[PET-OMat-S (machine-learned potential)] MgZnO2 [P-4m2], Al substituting for Mg, 1 in 8: substitution energy E_sub = -0.21 eV
[GGA-PBE] AlGaPSb [P3m1]: cell volume per atom = 25.6 Å^3/atom
[GGA-PBEsol] tetragonal BaO2, (001) surface, 6.8 Å slab: E_vac − E_VBM = 4.38 eV
[AM05] Mg2Sr [P6_3/mmc]: mean density of states in a window of roughly ±0.4 eV centred on EF = 0.708 states/eV per atom
[PBE+D3(BJ)] Ge2MoCrTe6 [R3], sheet, 2 layers: magnetic moment = 0.56 μ_B/atom
[GGA-PBEsol] WGeSi [I4mm], antimony atom occupying a germanium lattice site (Sb_Ge), substitution level 1/9: substitution energy E_sub = 1.56 eV
[PET-OMAD-S (machine-learned potential)] BaHfSbBi [R3m], neutral antimony vacancy (V_Sb), 28-atom supercell, elemental reference states: formation enthalpy = 2.75 eV
[optB88-vdW] ordered Si0.25Ge0.75 [P-6m2], neutral germanium vacancy (V_Ge) (site 1 of 3), 32-atom host supercell, Si-rich regime (remark: doubtful: it includes the strain energy of another functional's geometry): formation enthalpy = 1.55 eV
[PBE+D3(BJ)] ordered Sb2S1.5Te1.5 [C2/m]: average spacing between adjacent layers = 9.585 Å
[MACE-MPA-0 (machine-learned potential)] beta-Ga2O3 [C2/m], (100) surface, 17.7 Å slab: surface energy σ = 0.44 J m-2
[r2SCAN+rVV10] ordered AlAs0.5Sb0.5 [R3m], (11-20) surface, 8.4 Å slab: CBM depth below vacuum = 4.15 eV
[rSCAN] GaAlIn10Te12, 2D sheet (remark: doubtful): CBM depth below vacuum = 3.88 eV
[AM05] AgSr2O4 [I4/mmm], (001) surface, 18.7 Å slab (remark: doubtful): mean density of states in a window of roughly ±0.2 eV centred on EF = 0.218 states/eV per atom
[GGA-PBEsol] WTiO4 [I-4m2]: lattice parameter a = 3.903 Å, c = 8.537 Å, calculated density = 7.550 g/cm3, average nearest-neighbour interatomic distance = 1.953 Å, shortest interatomic distance d_min = 1.952 Å
[DFT-LDA] Al2GaN3, slab cut parallel to the (010) plane, slab thickness ca. 14 Å, Miller indices {110} in the underlying cubic lattice, In substitution at the outermost Al positions: calculated direct band gap = 0.411 eV
[rVV10] PtSnSe4 [P-3m1]: mean density of states in a window of roughly ±0.4 eV centred on EF = 0.239 states/eV per atom
[DFT-LDA] InScO3 [R-3]: electron effective mass m* = 0.44 m0
[MS2] Nb2ZrCaO8 [C2], neutral oxygen vacancy (V_O) (site 1 of 4), 24-atom supercell, elemental reference states (remark: doubtful: it includes the strain energy of another functional's geometry): formation enthalpy = 5.49 eV
[GGA-PBE] Al4RhIr [I4/mmm], nickel atom occupying a rhodium lattice site (Ni_Rh), substitution level 1/4: substitution energy E_sub = 0.94 eV
[r²SCAN] LiB2C4 [Amm2], neutral boron antisite on the lithium site (B_Li), 28 atoms per supercell: mean density of states in a window of roughly ±0.4 eV centred on EF = 0.101 states/eV per atom
[GFN1-xTB (tight binding)] AgCuI2 [P-4m2]: cell volume per atom = 32.7 Å^3/atom
[PET-OMat-S (machine-learned potential)] AlGaAu [F-43m]: cell volume per atom = 19.0 Å^3/atom
[DFT-LDA] As2SSeBrCl [Pm] (remark: doubtful: it includes the strain energy of another functional's geometry): mixing enthalpy with respect to P21/m As2SSeBr2 and P21/m As2SSeCl2 = 2.616 meV per atom
[HSE06@PBE] IrLiCs2C6N6 [Fm-3m]: calculated widest band gap in the vicinity of the Fermi level = 6.626 eV, calculated ε(lowest unoccupied) − ε(highest occupied) = 6.626 eV